At the r2SCAN+rVV10 level, tetrakis(dimethylamido)hafnium adsorbed on a full inhibitor layer of bis(dimethylamino)dimethylsilane (bound by SiMe2(NMe2)2 → SiC6H17N2* + ½ H2; 1.2 per nm²) on bare Pt(111) (1.67 nm² cell) (remark: not checked against measurements) shows a molecular E_ads, negative for exothermic adsorption of -1.64 eV.
According to rev-vdW-DF2, cleavage of hydrogen from surface-bound CHCCHC, with CHCCC and H both staying adsorbed, on θ-CuAl2(001) terminated by aluminum (remark: this method missed its lab check; the surface itself rearranges) has an activation barrier relative to the adsorbed reactant of 1.17 eV.
At the PBE0-D3(BJ) level, the gas-phase reaction SiCl3(NHiPr) → SiCl3(NH2) + propene (remark: not checked against measurements) shows a ΔH(298 K) of reaction of 83.7 kJ/mol and an entropy change of the reaction at 298 K and 1 bar of 181 J/(mol K).
At the rev-vdW-DF2 level, CCHCHC/TiN(100) with mixed N/Ti termination shows an adsorbate net charge from Bader charge analysis of -0.39 e, a work function change upon adsorption at one adsorbate per 1.07 nm² of 0.30 eV and an upper end of the adsorbate's harmonic vibrational spectrum of 3029 cm-1.